PET-MAD-S 1.6 (machine-learned potential) gives SnGeSi4 in P3m1, no. 156 an average volume per atom of 22.8 A^3/atom.
MACE-MPA-0 (machine-learned potential) gives Mn2AlSb in P21, no. 4 a bulk modulus B0 of 85 GPa.
PBEsol predicts that zinc metasilicate in Ibam, no. 72 (uniaxial [100] strain of +1.5%) has a hole effective mass (harmonic mean over directions) of 1.639 m0, an elastic strain energy of 0.459 meV/atom and a stress along the uniaxial loading direction (positive for tension) of 0.685 GPa.
GW (G₀W₀@PBE) gives ordered Mg0.5Cd0.25Zn0.25O in Pm, no. 6 a computed Eg (direct) of 2.410 eV.